Simulation summary

## Cs(NH3)2NH2 (C2221)
r2SCAN+rVV10 results
electron density of states mass: 0.47 m_e
effective density of conduction states at 300 K: 8e+18 per cm³
distance to the next conduction band: 2.08 eV
hole mass: 5.3 m_e
hole density of states mass: 8.5 m_e
effective density of valence states at 300 K: 6.2e+20 per cm³

## C18H10Cl2N2 (#14)
r2SCAN+rVV10 results
electron density of states mass: 9.2 m_e
effective density of conduction states at 300 K: 7e+20 per cm³
distance to the next conduction band: 0.00 eV
hole mass: 7.4 m_e
hole density of states mass: 5.1 m_e
effective density of valence states at 300 K: 2.9e+20 per cm³

## alpha-lithium alanate
DFT-r2SCAN results
electron density of states mass: 1.2 m_e
effective density of conduction states at 300 K: 3.3e+19 per cm³
distance to the next conduction band: 0.00 eV
hole mass: 1.1 m_e
hole density of states mass: 1.9 m_e
effective density of valence states at 300 K: 6.4e+19 per cm³

## TbTmSi2O7 (#5)
DFT-r2SCAN results
electron density of states mass: 0.52 m_e
effective density of conduction states at 300 K: 9.4e+18 per cm³
distance to the next conduction band: 1.10 eV
hole mass: 3.1 m_e
hole density of states mass: 4.2 m_e
effective density of valence states at 300 K: 2.1e+20 per cm³

## ReP2H8Br6 (#225)
r2SCAN+rVV10 results
electron density of states mass: 3.0 m_e
effective density of conduction states at 300 K: 1.3e+20 per cm³
distance to the next conduction band of its spin: 0.08 eV
hole mass: 3.7 m_e
hole density of states mass: 4.1 m_e
effective density of valence states at 300 K: 2.1e+20 per cm³

## Na4Co7(PO4)6 (#8)
r2SCAN+U results
electron density of states mass: 23 m_e
effective density of conduction states at 300 K: 2.8e+21 per cm³
distance to the next conduction band of its spin: 0.00 eV
hole mass: 14 m_e
hole density of states mass: 7.2 m_e
effective density of valence states at 300 K: 4.8e+20 per cm³

## RbCuMnTe2 (#119)
r2SCAN+rVV10 results
electron density of states mass: 1.8 m_e
effective density of conduction states at 300 K: 6.3e+19 per cm³
distance to the next conduction band of its spin: 0.04 eV
hole mass: 0.70 m_e
hole density of states mass: 1.8 m_e
effective density of valence states at 300 K: 6.2e+19 per cm³

## KNaLaTaO5 (#129)
DFT-r2SCAN results
electron density of states mass: 1.1 m_e
effective density of conduction states at 300 K: 2.7e+19 per cm³
distance to the next conduction band: 0.74 eV
hole mass: 2.5 m_e
hole density of states mass: 11 m_e
effective density of valence states at 300 K: 8.8e+20 per cm³